PBE0-D3(BJ) on r2SCAN+rVV10 geometries gives the reaction Se-Se + CH3OH → Se-OCH3 + H-Se of one molecule with one Se-Se bond in GeSe2 with an amorphous structure (bond length 2.35 Å at one typical site, Se under attack bonded to 1 Se and 1 Ge, leaving Se to 1 Se and 1 Ge, inclined 100° to the bond) (remark: a learned potential made the glass; the highest of 2 saddles) a theoretical Γ-point band gap of the cell at the transition state of 2.49 eV. r2SCAN+rVV10 gives the reaction C=C + HBr → C(Br)-CH of one molecule with one C=C bond in hydrogenated amorphous carbon (a-C:H) with 36% H (modelled as C96H54) (at one 1.35 Å bond picked for a low transition state, with the attacked C bonded to 1 H and 2 C, and the double bond's other C to 1 H and 2 C at angles of 118° and 125° to the bond) (remark: the glass is a bond-switching model; the molecule is no longer intact at the start) a theoretical Γ-point electronic gap of the cell in the initial state (molecule in place, not yet reacted) of 0.66 eV. r2SCAN+rVV10 gives the reaction Hf-O + HBr → Hf-Br + H-O of one molecule with one Hf-O bond in HfSiO4 with an amorphous structure (bond selected as typical, Hf–O distance 2.17 Å, first shell of 6 O for the attacked Hf and 3 Hf for the leaving O, Hf–O–Hf angles involving the bond 104°, 121°) (remark: a learned potential made the glass; the molecule falls apart with no barrier) a theoretical Eg (supercell, Γ, product state) of 4.37 eV. PBE0-D3(BJ) on r2SCAN+rVV10 geometries gives the reaction Si-O + HCl → Si-Cl + H-O of one molecule with one Si-O bond in SiOₓ (amorphous, x = 1.75, cell formula Si40O70) (at one 1.64 Å bond picked for a low product, with the attacked Si bonded to 3 O and 1 Si, and the leaving O to 2 Si at an angle of 139° to the bond) (remark: the glass is a bond-switching model) a theoretical Γ-point band gap of the cell before the molecule is introduced of 6.37 eV, a theoretical Γ-point electronic gap of the cell in the initial state (molecule in place, not yet reacted) of 6.37 eV, a theoretical Γ-point band gap of the cell at the transition state of 6.40 eV and a theoretical Eg (supercell, Γ, product state) of 6.47 eV. PBE0-D3(BJ) on r2SCAN+rVV10 geometries predicts that the reaction Ge-S + HCl → Ge-Cl + H-S of one molecule with one Ge-S bond in GeS2 with an amorphous structure (attack on Ge bonded to 3 S, cleaving one 2.14 Å bond to S that bridges 2 Ge at 104°, site chosen for low product energy) (remark: a learned potential made the glass; the molecule splits at another bond first; the attacked bond doesn't fully break) has a theoretical Eg (supercell, Γ, product state) of 2.95 eV. PBE0-D3(BJ) on r2SCAN+rVV10 geometries predicts that the reaction P-O + H2S → P-SH + H-O of one molecule with one P-O bond in phosphosilicate glass (P/Si molar ratio 0.125, simulated as Si32P4O74) (one 1.59 Å P–O bond picked for a low transition state and a low product, attacked P bonded to 4 O, leaving O bonded to 1 P and 1 Si at 136° to the bond) (remark: the glass is a bond-switching model) has a theoretical Γ-point band gap of the cell before the molecule is introduced of 7.93 eV, a theoretical Γ-point electronic gap of the cell in the initial state (molecule in place, not yet reacted) of 5.93 eV and a theoretical Eg (supercell, Γ, product state) of 7.00 eV. PBE0-D3(BJ) on r2SCAN+rVV10 geometries gives the reaction Si-C + H2S → Si-SH + H-C of one molecule with one Si-C bond in CH2-bridged OSG (SiCOH) with CH2 at 25% of the bridging sites (modeled as Si32C16O48H32) (one representative site, d(Si–C) = 1.84 Å, attacked Si bound to 3 O + 1 C, leaving C to 2 H + 2 Si, ∠Si–C–X = 110°, 110°, 110°) (remark: the glass is a bond-switching model) a theoretical Γ-point band gap of the cell before the molecule is introduced of 7.01 eV, a theoretical Γ-point electronic gap of the cell in the initial state (molecule in place, not yet reacted) of 6.93 eV, a theoretical Γ-point band gap of the cell at the transition state of 4.95 eV and a theoretical Eg (supercell, Γ, product state) of 6.67 eV. PBE0-D3(BJ) on r2SCAN+rVV10 geometries predicts that the reaction La-O + HCl → La-Cl + H-O of one molecule with one La-O bond in LaAlO3 with an amorphous structure (one representative site: d(La–O) = 2.7 Å, attacked La neighbors 7 O, leaving O neighbors 2 Al + 2 La, ∠La–O–X = 77°, 92°, 134° from this bond) (remark: a learned potential made the glass; the molecule falls apart with no barrier; the attacked bond doesn't fully break) has a theoretical Eg (supercell, Γ, product state) of 5.92 eV. PBE0-D3(BJ) on r2SCAN+rVV10 geometries gives the reaction Hf-O + HCl → Hf-Cl + H-O of one molecule with one Hf-O bond in Hf2Si2O5N2 with an amorphous structure (single site selected for low ETS, d(Hf–O) = 2.04 Å, attacked Hf bonded to 2 N + 3 O, leaving O to 3 Hf, ∠Hf–O–Hf = 100° and 143° from this bond) (remark: a learned potential made the glass) a theoretical Γ-point band gap of the cell before the molecule is introduced of 4.85 eV. r2SCAN+rVV10 gives the reaction Zn-O + NH3 → Zn-NH2 + H-O of one molecule with one Zn-O bond in Zn2SiO4 with an amorphous structure (for one 3.35 Å bond chosen for a low-energy transition state, attacked Zn bonded to 3 O, leaving O bonded to 1 Si and 2 Zn at 65°, 113° and 139° to that bond) (remark: a learned potential made the glass; the attacked bond doesn't fully break) a theoretical Γ-point band gap of the cell at the transition state of 2.72 eV and a theoretical Eg (supercell, Γ, product state) of 2.75 eV. PBE0-D3(BJ) on r2SCAN+rVV10 geometries predicts that the reaction Sn-O + HCl → Sn-Cl + H-O of one molecule with one Sn-O bond in amorphous SnO2 (at one 1.97 Å bond picked for a low product, with the attacked Sn bonded to 5 O, and the leaving O to 2 Sn at an angle of 142° to the bond) (remark: a learned potential made the glass) has a theoretical Γ-point band gap of the cell before the molecule is introduced of 3.08 eV. PBE0-D3(BJ) on r2SCAN+rVV10 geometries gives the reaction Si-H + HBr → Si-Br + H2 of one molecule with one Si-H bond in a-Si:H (10% H, H12Si108 cell) (reacting bond 1.49 Å long, chosen for a low transition-state energy, attacked atom Si bonded to H (1.49 Å) and three Si (2.32, 2.32, 2.35 Å), leaving atom H bonded to 1 Si) (remark: a learned potential made the glass; the highest of 3 saddles; a higher saddle may lie on the way) a theoretical Γ-point band gap of the cell at the transition state of 2.18 eV.